gas-phase reaction Al(CH3CH(CH3)O)I2 → Al(CH3CH(CH3)O)I + I
functional: ωB97M(2)//PBE0-D3(BJ)
remark: not checked against measurements
reaction enthalpy at 298 K: 335.2 kJ/mol

AlN(10-10) clean surface, reaction Si (adatom) + Al (top layer) → Si (top layer) + Al (adatom) (an adatom's exchange into the top layer), 1.23 nm² supercell
functional: HSE06-D3(BJ)//r²SCAN+rVV10
remark: not checked against measurements
forward activation energy: 1.64 eV
ΔE‡_rev: 1.52 eV